Compound & Symmetry & System & Theory & Remark & O-H-Na angle [deg] \\
\hline
Cu2O & Pn-3m, #224 & interstitial H adjacent to Na on the Cu site, charge +1, C1 symmetry, atom: the defect's H, with 1 O and 1 Na as neighbours & DFT (r2SCAN) & the structure may be metastable in r2SCAN & 83 \\